Mg3Se5Zn2 (space group I-4m2), uniaxial [110] strain of +2%
functional: optB88-vdW
strain energy Es: 1.148 meV/atom
σ_uniaxial (tensile > 0): 0.711 GPa

hexagonal La2O3, strained +2.4% in shear between [0001] and [11-20]
functional: PBEsol
strain energy Es: 1.857 meV/atom
shearing stress: 1.558 GPa

AlIn2N3 (space group P-3m1), ε_biax = -1.6% in the (0001) plane
functional: SG4
strain energy Es: 8.700 meV/atom
half-trace of the in-plane stress tensor (compression negative): -7.838 GPa

Si7Sn3 (space group I-4m2), (001) plane strained biaxially by -1.5%, remaining dimensions unchanged
functional: SevenNet-0 (machine-learned potential)
strain energy Es: 4.962 meV/atom
half-trace of the in-plane stress tensor (compression negative): -2.296 GPa

Zn4AsPN6 (space group Cm), +2% biaxial strain in the (010) plane, other dimensions held
functional: r2SCAN
strain energy Es: 11.37 meV/atom
half-trace of the in-plane stress tensor (compression negative): 7.960 GPa

NaTl3Br4 (space group Cmmm), +3% uniaxial strain along [010]
functional: PBEsol
strain energy Es: 3.623 meV/atom
σ_uniaxial (tensile > 0): 1.084 GPa

GaNSr (space group P4/nmm), uniaxial [100] strain of -1%
functional: MACE-MPA-0 (machine-learned potential)
strain energy Es: 0.453 meV/atom
σ_uniaxial (tensile > 0): -0.752 GPa

wurtzite ZnS (space group P63mc), +6.75% shear strain between [0001] and [11-20]
functional: r2SCAN
strain energy Es: 8.270 meV/atom
shearing stress: 1.994 GPa

BaIn2TeSe3 (space group C2), -3% biaxial strain in the (100) plane
functional: PET-OMat-S+D3(BJ) (machine-learned potential)
strain energy Es: 10.02 meV/atom
half-trace of the in-plane stress tensor (compression negative): -1.760 GPa

Pb3Sn2SeTe4 (space group R-3m), +1.6% biaxial strain in the (11-20) plane
functional: PET-OMat-S (machine-learned potential)
strain energy Es: 3.666 meV/atom
half-trace of the in-plane stress tensor (compression negative): 1.052 GPa

Al4GeIr5 (space group P4/mmm), +2% strain along [110], no Poisson relaxation
functional: HSE06
strain energy Es: 6.646 meV/atom
σ_uniaxial (tensile > 0): 7.566 GPa

CsNaPdH2 (space group I4mm), +1.5% biaxial strain in the (001) plane, other dimensions held
functional: r2SCAN
strain energy Es: 1.251 meV/atom
half-trace of the in-plane stress tensor (compression negative): 0.577 GPa

In2GaAsPSb (space group Cm), +1.12% shear strain between [100] and [010]
functional: PBEsol
strain energy Es: 0.243 meV/atom
shearing stress: 0.256 GPa

cubic spinel Ge3N4, uniaxial [111] strain of +3%
functional: r2SCAN+D3(BJ)-ATM
strain energy Es: 14.80 meV/atom
σ_uniaxial (tensile > 0): 15.82 GPa

Cu2GaAlSe4 (space group I-4), +1.8% shear strain between [110] and [001]
functional: r2SCAN+D3(BJ)
strain energy Es: 0.953 meV/atom
shearing stress: 0.793 GPa

Mg2STe (space group R3m), ε_biax = +1.5% in the (0001) plane
functional: PBEsol
strain energy Es: 2.918 meV/atom
half-trace of the in-plane stress tensor (compression negative): 1.128 GPa

MgS4Se2Zn5 (space group P3m1), ε_biax = +1% in the (0001) plane
functional: PBEsol+D3(BJ)
strain energy Es: 1.828 meV/atom
half-trace of the in-plane stress tensor (compression negative): 1.385 GPa

Au2BaP4 (space group Fddd), ε_biax = +2% in the (010) plane
functional: r2SCAN
strain energy Es: 3.021 meV/atom
half-trace of the in-plane stress tensor (compression negative): 1.028 GPa

chalcopyrite As2CdSn, uniaxial [110] strain of +1%
functional: r2SCAN
strain energy Es: 0.596 meV/atom
σ_uniaxial (tensile > 0): 0.673 GPa

As2Nb (space group C2/m), ε_biax = +1.5% in the (100) plane
functional: HISS+SOC
strain energy Es: 7.550 meV/atom
half-trace of the in-plane stress tensor (compression negative): 4.373 GPa

AlO3Sc (space group P2_1/m), (100) plane strained biaxially by +3%, remaining dimensions unchanged
functional: rigid-ion Morse (force field)
strain energy Es: 23.58 meV/atom
half-trace of the in-plane stress tensor (compression negative): 10.12 GPa

F6PbPd (space group R-3), ε_biax = -1% in the (0001) plane
functional: PET-MAD-S 1.6+D3(BJ) (machine-learned potential)
strain energy Es: 0.427 meV/atom
half-trace of the in-plane stress tensor (compression negative): -0.472 GPa

alpha-N4Si3, strained +6.75% in shear between [0001] and [11-20]
functional: LDA
strain energy Es: 18.49 meV/atom
shearing stress: 8.514 GPa

O6Sb2SnSr (space group R3), uniaxial [0001] strain of +1.5%
functional: PET-OMAD-S+D3(BJ) (machine-learned potential)
remark: doubtful: it relaxed to a cell whose proportions differ from the given one's by over 8%
strain energy Es: 0.521 meV/atom
σ_uniaxial (tensile > 0): 0.768 GPa

Al5N6Sc (space group P3m1), ε_biax = -1.5% in the (0001) plane
functional: PBEsol
strain energy Es: 6.282 meV/atom
half-trace of the in-plane stress tensor (compression negative): -6.091 GPa

Cs2Pd2RbS4Tl (space group Cm), strained +3.38% in shear between [001] and [010]
functional: PET-OMAD-S+D3(BJ) (machine-learned potential)
strain energy Es: 3.243 meV/atom
shearing stress: 1.217 GPa

IrPS (space group P2_13), uniaxial [001] strain of +1.2%
functional: PBEsol
strain energy Es: 2.840 meV/atom
σ_uniaxial (tensile > 0): 5.049 GPa

CsLiGeF6 (space group P312), +1.5% biaxial strain in the (0001) plane
functional: SevenNet-l3i5 (machine-learned potential)
strain energy Es: 1.243 meV/atom
half-trace of the in-plane stress tensor (compression negative): 0.737 GPa

CaMg2H6 (space group P4/mmm), +1.6% biaxial strain in the (110) plane
functional: r2SCAN
strain energy Es: 2.006 meV/atom
half-trace of the in-plane stress tensor (compression negative): 1.674 GPa

BrCl3Fr6H2 (space group Cm), (100) plane strained biaxially by +3%, remaining dimensions unchanged
functional: r2SCAN
strain energy Es: 5.100 meV/atom
half-trace of the in-plane stress tensor (compression negative): 0.602 GPa

SeZn, uniaxial [001] strain of -3%
functional: LDA
strain energy Es: 3.153 meV/atom
σ_uniaxial (tensile > 0): -1.473 GPa

AlNbO6Sr2 (space group Fm-3m), ε_biax = +0.5% in the (110) plane
functional: r2SCAN
strain energy Es: 0.707 meV/atom
half-trace of the in-plane stress tensor (compression negative): 1.903 GPa